Computed values

Crystal & Space group & System & Functional & Remark & Result \\
\hline
MoCr₂C & Cmcm & -0.75% uniaxial deformation along [100] & PET-OMat-S (machine-learned potential) & - & energy relative to the unstrained cell 0.500 meV/atom; uniaxial stress, positive in tension -2.028 GPa \\
C₇H₈N₄S & P2₁ & -3% (001) biaxial strain, out-of-plane dimension fixed & r2SCAN+D3(BJ) & - & energy relative to the unstrained cell 2.031 meV/atom; mean in-plane stress, positive in tension -1.255 GPa \\
BaTiSe₃ & P3m1 & [0001], [11-20] shear strain component = +1.5% & optB88-vdW & - & energy relative to the unstrained cell 0.548 meV/atom; shear stress 0.424 GPa \\
NiAgGa₄ & P4/mmm & -3% uniaxial deformation along [001] & BEEF-vdW & doubtful & energy relative to the unstrained cell 2.443 meV/atom \\
FePt₂Ni & P4/mmm & -1.5% (001) biaxial strain & PET-OMat-S (machine-learned potential) & - & energy relative to the unstrained cell 1.100 meV/atom; mean in-plane stress, positive in tension -0.469 GPa \\
GaAl3SbAs3 & P3m1 & -1.2% biaxial strain in the (0001) plane & PBEsol & - & energy relative to the unstrained cell 3.243 meV/atom; mean in-plane stress, positive in tension -1.783 GPa \\
Pt₇Pb & Fm-3m & -2% (110) biaxial strain & EAM (force field) & - & energy relative to the unstrained cell 1.443 meV/atom; mean in-plane stress, positive in tension -0.503 GPa \\
Si & C2/m & +1.2% (010) biaxial strain & Stillinger-Weber (force field) & - & energy relative to the unstrained cell 3.147 meV/atom; mean in-plane stress, positive in tension 1.957 GPa \\
Li2O & Pnma & +1.5% biaxial strain in the (100) plane & SevenNet-l3i5+D3(BJ) (machine-learned potential) & - & energy relative to the unstrained cell 1.832 meV/atom; mean in-plane stress, positive in tension 2.593 GPa \\
SbS & P-3m1 & -1% (0001) biaxial strain & rVV10 & - & energy relative to the unstrained cell 1.467 meV/atom; mean in-plane stress, positive in tension -0.893 GPa \\
Hg₂SO₄ & P2/c & -2.4% uniaxial deformation along [010] & rev-vdW-DF2 & - & energy relative to the unstrained cell 0.879 meV/atom; uniaxial stress, positive in tension -0.567 GPa \\
Ni3Au4 & I4/mmm & -1.2% uniaxial strain along [100] & EAM (force field) & - & energy relative to the unstrained cell 0.382 meV/atom; uniaxial stress, positive in tension -0.741 GPa \\